Calculations on ScInN2 (R3m) (at 5 GPa) with vdW-DF-cx yield a computed band gap of 1.4 eV.